Calculated properties

At the evGW@r2SCAN level, Ca4AsSbO (space group #107) (biaxial ε_∥ = +1.6%, (100) plane) (remark: doubtful: differences from other cells or methods may come from unequal k-meshes, smearings or other settings) shows a computed band gap of 2.6 eV.
According to DFT-HSE06, BaCaS4 (space group #13) has a computed band gap of 2.8 eV.
According to rSCAN, Ba2Sr2Cu (space group #123) has a computed band gap of 0.0 eV.
According to r2SCAN0+SOC, CaSc2SnO6 (space group #146) has a computed band gap of 6.4 eV.
At the revTPSS level, Ti2Se (space group #194) shows a computed band gap of 0.0 eV.
According to GW (G₀W₀@HSE06), GaAlNP (space group Cc) has a computed band gap of 2.7 eV.
At the DFT-HSE06 level, Nb3Al5 (space group #65) shows a computed band gap of 0.0 eV.
According to DFT (LDA), Cs2PbBr3I (space group #107) has a computed band gap of 2.0 eV.
According to DD-r2SCANH+SOC, Pb6S2Te3Se (space group #38) (remark: doubtful: the k-points may have missed a band edge, or a crossing of bands) has a computed band gap of 0.2 eV.
According to HSEsol, Ba2LaTaO6 (space group R-3) (-3% biaxial strain in the (0001) plane) has a computed band gap of 5.0 eV.
According to r2SCAN-L, GeSnS2 (space group Amm2) has a computed band gap of 0.6 eV.
According to DFT-HSE06, Ag3AuS2 (space group #155) has a computed band gap of 2.1 eV.
At the WC level, RbLiBr2 (space group #71) (at 3 GPa) shows a computed band gap of 4.2 eV.
At the DD-RSH-CAM level, SrGaH5 (space group #4) (in the unit cell of BaGaH5) shows a computed band gap of 5.1 eV.
According to MGGAC, wurtzite-stannite ZnAg2SiS4 has a computed band gap of 2.3 eV. In the lab, ZnAg2SiS4 (monoclinic, Pc) shows a band gap of 3.28 eV (direct).
According to DFT-HSE06, AlGa2PAs2 (space group #119) (uniaxial strain ε = +3% along [100]) has a computed band gap of 1.8 eV.
At the DFT-HSE06 level, Ca2NF (space group R-3m) shows a computed band gap of 3.1 eV.
At the DD-RSH-CAM level, BaNbNO2 (space group #99) shows a computed band gap of 3.5 eV. When BaNbNO2 (perovskite, Pm-3m) is measured, the band gap is 1.7 eV.
At the DFT-HSE06 level, Cu2AlInSeSTe2 (space group #1) shows a computed band gap of 1.4 eV.
At the SCAN level, TiSi2C3 (space group P3m1) (at 5 GPa) shows a computed band gap of 1.2 eV.
At the HSEsol level, Co9Al2Ga (space group Immm) (remark: doubtful: the cell isn't fully relaxed) shows a computed band gap of 0.0 eV.
At the DD-r2SCANH level, Y2AlInO6 (space group Cm) shows a computed band gap of 5.5 eV.
According to TPSSh, Rb2N3I (space group #127) has a computed band gap of 5.0 eV.
At the DFT-HSE06 level, LiTiRhPb (space group #216) shows a computed band gap of 1.4 eV.
At the HISS level, Cs2KRbAu4Se4 (space group #44) (uniaxial strain ε = -1% along [100]) shows a computed band gap of 2.9 eV.
At the DFT-HSE06 level, CaAg2Si2 (space group #139) shows a computed band gap of 0.0 eV.
At the revTPSS level, Nb2CSi (space group #194) shows a computed band gap of 0.0 eV.
At the DFT-PBEsol level, Zn2HfTiN4 (space group P2/m) shows a computed band gap of 0.7 eV.
At the vdW-DF2 level, ScSb3SeTe5 (space group #160) shows a computed band gap of 0.4 eV.
According to DFT-HSE06, W4C2SiGe (space group #187) has a computed band gap of 0.0 eV.
At the HSE06+D3(BJ) level, Pt2BrCl5I2 (space group Cm) (remark: doubtful) shows a computed band gap of 1.3 eV.
According to N12, AuInSn (space group #216) has a computed band gap of 0.0 eV.